DFT results

Compound & Symmetry & Case & Functional & Remark & Result \\
\hline
Pt5Zn2Al & Pbam & (100) surface, 13.5 Å film & HSE06 & - & calculated band gap 0.00 eV \\
Mo₄CoGaSe₇S & R3m & - & r²SCAN & doubtful: the cells may differ in a second way, such as a distortion that only some of them made, so their differences needn't come from the stated change & energy of mixing from Mo4CoGaS8 and Mo4CoGaSe8 in the F-43m structure 26.13 meV/atom \\